Simulation summary

When Ag$_2$HgGeS$_4$ (I$\bar{4}$2m, tetragonal) (-1% equibiaxial strain in (001)) is calculated with HSE06, the calculated energy gap is 1.32 eV.

We ran LDA on Mg$_2$ZnO$_3$ (Immm, orthorhombic) and found that its average electronic part of the relative permittivity is 3.751 and its mean long-wavelength refractive index is 1.937.

We ran PBEsol on CaAg$_2$Ge$_2$ (I4/mmm, tetragonal) and found that its electronic density of states near the Fermi level (within about 0.2 eV) is 0.291 states/eV per atom, its direction-averaged Drude plasma frequency is 5.487 eV, its Drude ħω_p (ab-plane component) is 4.998 eV, its intraband plasma energy for polarisation parallel to the c axis is 6.353 eV, its direction-averaged ρλ is 15.02 10⁻¹⁶ Ω m² and its ρλ perpendicular to the c-axis is 17.82 10⁻¹⁶ Ω m².

We ran HSE06 on Nb$_2$Ni$_3$RhAl$_6$ (I4mm, tetragonal) (under 5 GPa pressure) and found that its calculated energy gap is 0.00 eV.